Q: What does HSE06 give for copper dioxide (CuO₂) (C2/c)?
A: The mean altermagnetic splitting in HSE06 is 0.261 eV.

Task: estimate the a study of an altermagnet's splitting in HSE06 (with r²SCAN's k-mesh correction) result for Ca1 Cu1 O12 P4 (C2/c) (remark: from a coarse k-mesh).
Answer: mean altermagnetic splitting in HSE06 0.014 eV